DFT results

* the reaction (CH3)3CNH2* → CH3C(CH2)(CH3)NH2* + H* on Ir(111) precovered with 2.9 PF3 per nm², 1.03 nm² cell: r2SCAN+rVV10//rev-vdW-DF2 (remark: the same calculation in rev-vdW-DF2 missed its lab check on clean surfaces' barriers; any barrier to entering the layer is left out) energy of the activated complex relative to the reactant in the gas phase -1.12 eV
* reaction Rh(C2H4)2(Cp)* → Rh(cyclo[CCHCHCHCH])(C2H4)2* + H* on Rh(211) precovered with 1.7 (Cp) per nm², 1.78 nm² cell: optB88-vdW//rev-vdW-DF2 (remark: the same calculation in rev-vdW-DF2 missed its lab check on clean surfaces' barriers; the layer rearranges into a higher form than its reference, and a lower one may exist; the search may have missed a lower arrangement of the layer) energy of the activated complex relative to the reactant in the gas phase -1.62 eV
* the reaction MoCl4* → MoCl3* + Cl* on Mo(321) precovered with 7.2 CH3 per nm², 1.11 nm² cell: RPBE//rev-vdW-DF2 (remark: the saddle has no imaginary mode on a rigid slab; the layer rearranges into a higher form than its reference, and a lower one may exist; the search may have missed a lower arrangement of the layer) energy of the activated complex relative to the reactant in the gas phase 0.21 eV, transition-state destabilisation relative to the clean surface, both energies referenced to the gas (positive = less stable) 3.94 eV
* N2H4* → NH2NH* + H* on Ru(0001) with 1.3 nm⁻² of preadsorbed 1,3-cyclohexadiene, 1.59 nm² cell, chd: 1,3-cyclohexadiene: optB88-vdW//rev-vdW-DF2 (remark: the same calculation in rev-vdW-DF2 missed its lab check on clean surfaces' barriers; the search may have missed a lower arrangement of the layer; any barrier to entering the layer is left out) energy of the activated complex relative to the reactant in the gas phase -0.53 eV